Computed values

adsorbate-free Ni(111) surface, ordered monolayer of the amine C18H39N (R-NH2 → RNH2*, R = octadecyl), packing density 5.5 molecules/nm², 2 per supercell
functional: r²SCAN+rVV10 on rev-vdW-DF2 geometries
remark: this kind of calculation missed its lab check; such changes were mostly too negative
change in work function after coating (Δφ): -3.29 eV

bare m-ZrO2(-111) surface, ordered monolayer of the carboxylic acid C13H23F3O2 (R-COOH → RCOO* + H*, R = 12,12,12-trifluorododecyl, H* on a surface anion), packing density 2.25 molecules/nm², 1 per supercell
functional: rev-vdW-DF2
remark: this kind of calculation missed its lab check; such changes were mostly too negative
WF shift vs. uncoated substrate (flat-band vacuum-level step): -0.88 eV

uncoated wurtzite-phase ZnO (10-10), ordered monolayer of the sulfonic acid C6H6O3S (R-SO3H → RSO3* + H*, R = phenyl, H* on a surface anion), packing density 3.98 molecules/nm², 2 per supercell
functional: r²SCAN+rVV10 on rev-vdW-DF2 geometries
remark: this kind of calculation missed its lab check; such changes were mostly too negative
WF shift vs. uncoated substrate (flat-band vacuum-level step): -0.72 eV

adsorbate-free Ir(111) surface, ordered monolayer of the thiol C6H5F9S (R-SH → RS* + ½ H2, R = 1H,1H,2H,2H-perfluorohexyl), packing density 2.62 molecules/nm², 1 per supercell
functional: BEEF-vdW on rev-vdW-DF2 geometries
remark: this kind of calculation missed its lab check; such changes were mostly too negative
change in work function after coating (Δφ): -0.40 eV

bare tetragonal SrTiO3(001), TiO2-ended, ordered monolayer of the thiol C10H5F17S (R-SH → RS* + H*, R = 1H,1H,2H,2H-perfluorodecyl, H* on a surface anion), 3.3 molecules per nm², 1 per cell
functional: r²SCAN+rVV10 on rev-vdW-DF2 geometries
remark: this kind of calculation missed its lab check; such changes were mostly too negative
WF shift vs. uncoated substrate (flat-band vacuum-level step): 1.36 eV

clean rutile SnO2 (110) surface, ordered monolayer of the sulfonic acid C18H38O3S (R-SO3H → RSO3* + H*, R = octadecyl, H* on a surface anion), packing density 2.33 molecules/nm², 1 per supercell
functional: r²SCAN+rVV10 on rev-vdW-DF2 geometries
remark: this kind of calculation missed its lab check; sensitive to the slab's thickness; such changes were mostly too negative
WF shift vs. uncoated substrate (flat-band vacuum-level step): -1.22 eV

clean α-Al2O3(0001) surface, ordered monolayer of the phosphonic acid C7H9O3P (R-PO(OH)2 → RPO3H* + H*, R = benzyl, H* on a surface anion), packing density 5.11 molecules/nm², 2 per supercell
functional: rev-vdW-DF2
remark: this kind of calculation missed its lab check; such changes were mostly too negative; protons moved, so the layer isn't quite the equation's product; the molecules pull a cation off the surface, and may etch it
WF shift vs. uncoated substrate (flat-band vacuum-level step): -0.80 eV

adsorbate-free Au(111) surface, ordered monolayer of the amine C18H39N (R-NH2 → RNH2*, R = octadecyl), packing density 4.58 molecules/nm², 1 per supercell
functional: optB88-vdW on rev-vdW-DF2 geometries
remark: this kind of calculation missed its lab check; such changes were mostly too negative; noisy by about 0.05 eV; without the herringbone reconstruction
change in work function after coating (Δφ): -2.64 eV

adsorbate-free Ta(110) surface, ordered monolayer of the carboxylic acid C7H5F9O2 (R-COOH → RCOO* + ½ H2, R = 1H,1H,2H,2H-perfluorohexyl), packing density 2.61 molecules/nm², 1 per supercell
functional: optB88-vdW on rev-vdW-DF2 geometries
remark: this kind of calculation missed its lab check; such changes were mostly too negative; noisy by about 0.05 eV; a carboxylate has bent over, and binds through its carbon too
change in work function after coating (Δφ): -0.45 eV

adsorbate-free W(110) surface, ordered monolayer of the carboxylic acid C8H8O2 (R-COOH → RCOO* + ½ H2, R = benzyl), packing density 4.72 molecules/nm², 2 per supercell
functional: BEEF-vdW on rev-vdW-DF2 geometries
remark: this kind of calculation missed its lab check; such changes were mostly too negative; a carboxylate has bent over, and binds through its carbon too
change in work function after coating (Δφ): -1.35 eV

bare rutile TiO2(110), ordered monolayer of the carboxylic acid C5H10O2 (R-COOH → RCOO* + H*, R = butyl, H* on a surface anion), 2.61 molecules per nm², 1 per cell
functional: optB88-vdW on rev-vdW-DF2 geometries
remark: this kind of calculation missed its lab check; sensitive to the slab's thickness; such changes were mostly too negative
WF shift vs. uncoated substrate (flat-band vacuum-level step): -1.40 eV

adsorbate-free Cu(100) surface, ordered monolayer of the carboxylic acid C8H8O2 (R-COOH → RCOO* + ½ H2, R = benzyl), packing density 5.26 molecules/nm², 2 per supercell
functional: r²SCAN+rVV10 on rev-vdW-DF2 geometries
remark: this kind of calculation missed its lab check; such changes were mostly too negative
change in work function after coating (Δφ): -0.64 eV

adsorbate-free Rh(111) surface, ordered monolayer of the thiol C6H6S (R-SH → RS* + ½ H2, R = phenyl), packing density 3.22 molecules/nm², 1 per supercell
functional: optB88-vdW on rev-vdW-DF2 geometries
remark: this kind of calculation missed its lab check; such changes were mostly too negative; noisy by about 0.05 eV
change in work function after coating (Δφ): -1.56 eV

bare Pt(111), ordered monolayer of the carboxylic acid C12H25NO2 (R-COOH → RCOO* + ½ H2, R = 11-aminoundecyl), 4.28 molecules per nm², 2 per cell
functional: BEEF-vdW on rev-vdW-DF2 geometries
remark: this kind of calculation missed its lab check; such changes were mostly too negative
change in work function after coating (Δφ): -2.53 eV

bare Al(111), ordered monolayer of the phosphonic acid C12H27O3P (R-PO(OH)2 → RPO3* + H2, R = dodecyl), 3.63 molecules per nm², 1 per cell
functional: BEEF-vdW on rev-vdW-DF2 geometries
remark: this kind of calculation missed its lab check; such changes were mostly too negative; a thicker slab binds a little more weakly
change in work function after coating (Δφ): -1.04 eV

adsorbate-free Ag(111) surface, ordered monolayer of the thiol C11H25NS (R-SH → RS* + ½ H2, R = 11-aminoundecyl), packing density 5.56 molecules/nm², 2 per supercell
functional: BEEF-vdW on rev-vdW-DF2 geometries
remark: this kind of calculation missed its lab check; without the metal adatoms that real thiolates bind; such changes were mostly too negative
change in work function after coating (Δφ): -1.01 eV

pristine ZrN(100), ordered monolayer of the carboxylic acid C9H18O2 (R-COOH → RCOO* + ½ H2, R = octyl), packing density 3.18 molecules/nm², 1 per supercell
functional: rev-vdW-DF2
remark: this kind of calculation missed its lab check; such changes were mostly too negative
change in work function after coating (Δφ): 0.08 eV

pristine NiAl(110), ordered monolayer of the phosphonic acid C6H7O3P (R-PO(OH)2 → RPO3H* + ½ H2, R = phenyl), packing density 4.33 molecules/nm², 2 per supercell
functional: BEEF-vdW on rev-vdW-DF2 geometries
remark: this kind of calculation missed its lab check; such changes were mostly too negative
change in work function after coating (Δφ): -1.94 eV

pristine TiN(100), ordered monolayer of the carboxylic acid C12H24O3 (R-COOH → RCOO* + ½ H2, R = 11-hydroxyundecyl), packing density 3.74 molecules/nm², 1 per supercell
functional: optB88-vdW on rev-vdW-DF2 geometries
remark: this kind of calculation missed its lab check; such changes were mostly too negative; noisy by about 0.05 eV
change in work function after coating (Δφ): 0.66 eV